First-principles data

r2SCAN+U predicts that monoclinic Fe₃O₂F₄ (space group C2) has a mh* along [101] of 5.2 m_0.
r²SCAN gives monoclinic RhSr₂Rb₃O₆ (space group C2/m) a hole effective mass at 4° from the normal to the bc plane of 6.5 m_0, a m* of holes at 4° from the c-axis of 13 m_0 and a hole effective mass along the b axis of 13 m_0.
r²SCAN predicts that NaCdScF6 (space group P42nm) has an effective hole mass parallel to the ab plane of 3.6 m_0.
r2SCAN+rVV10 predicts that C9H17NO2 (space group P-1) has a mh* at 20° from [11̄0] of 5.2 m_0 and an effective mass of holes at 19° to the b-axis of 11 m_0.
r²SCAN predicts that orthorhombic IrMgLiO₄ (space group Imma) has a hole effective mass along the b axis of 0.62 m_0 and a mh* (∥ a) of 3.3 m_0.
r2SCAN+rVV10 gives C16H11Cl4CsO6 (space group P-1) a mh* (∥ a) of 2.1 m_0 and a mh* (14° from b*) of 48 m_0.
r2SCAN+rVV10 predicts that tetragonal AlGaLi₂Te₄ (space group I4̄) has an effective hole mass parallel to the ab plane of 0.75 m_0 and a c-axis hole mass mh,c of 0.52 m_0.
r²SCAN gives RbLiCd3O4 (space group Cm) a hole effective mass at 2° from the normal to the bc plane of 2.9 m_0, a hole effective mass along the b axis of 3.2 m_0 and a m* of holes at 2° from the c-axis of 4.1 m_0.
r²SCAN gives monoclinic MoGdO₅ (space group P2₁/c) a hole eff. mass (18° from ab-plane normal) of 4.3 m_0.
r2SCAN+rVV10 gives Tl2LaNpSe4 (space group P2/m) a hole effective mass along the b axis of 0.30 m_0.
r²SCAN predicts that tetragonal Ta₂La₂SrN₆ (space group I4/mmm) has an effective hole mass parallel to the ab plane of 0.59 m_0.
r2SCAN+rVV10 gives monoclinic C₉H₂₀Cl₄N₄O₂Si (space group P2₁) a m* of holes at 7° from the c-axis of 3.6 m_0 and a hole effective mass at 7° from the normal to the bc plane of 21 m_0.
r2SCAN+rVV10 gives orthorhombic ZnCeBa₂S₅ (space group Cmc2₁) a c-axis hole mass mh,c of 0.78 m_0, a mh* (∥ a) of 1.1 m_0 and a hole effective mass along the b axis of 26 m_0.
r²SCAN predicts that trigonal V₂EuRb₃O₈ (space group P3̄m1) has an effective hole mass parallel to the ab plane of 7.3 m_0.
r²SCAN gives trigonal WPtBaO₆ (space group P312) an effective hole mass parallel to the ab plane of 1.3 m_0 and a c-axis hole mass mh,c of 3.2 m_0.
r2SCAN+rVV10 predicts that monoclinic SnK₃Se₃ (space group P2₁/c) has a hole effective mass at 9° from the normal to the bc plane of 0.60 m_0, a hole effective mass along the b axis of 1.2 m_0 and a m* of holes at 9° from the c-axis of 4.5 m_0.